Calculated properties

Crystal & Space group & Case & Functional & Remark & Result \\
\hline
tungsten rhenium sulfide (WReS4) & P-6m2, No. 187 & external pressure of 6 GPa & DFT-PBE & - & magnetization M 0.00 μB per atom \\
Ge1 Mn1 O6 Sr2 & P-3m1, No. 164 & - & DFT-PBEsol & not the ground state & formation energy from the elements -2.27 eV/atom \\
MgIn2GeO6 & P-6m2 & - & DFT-PBE & - & volume 12.3 Å^3/atom \\
O3-NaRhO2 & - & +3% equibiaxial strain in (0001), other strain components zero & DFT-PBEsol & without LO-TO splitting & maximum zone-center phonon frequency (no LO-TO splitting) 473 1/cm \\